First-principles data

HSE06 ΔSCF on r2SCAN geometries gives an In atom (with a share of the trapped electrons; neighbours O at 2.06, 2.20, 2.27 and 2.54 Å; nearest metal In at 2.88 Å; 1.86 Å from the defect) at an O vacancy (charge 0; the missing O was bonded to 3 In; nearest metals In at 1.9 Å, In at 2.0 Å, In at 2.1 Å, Zn at 2.9 Å and Ga at 3.4 Å) in a-InGaZnO₄ model prepared by cooling at 3 K/ps (remark: not checked against measurements; a learned potential made the glass) an In 3d XPS binding energy shift vs. the mean over In atoms in the defect-free film of -0.22 eV.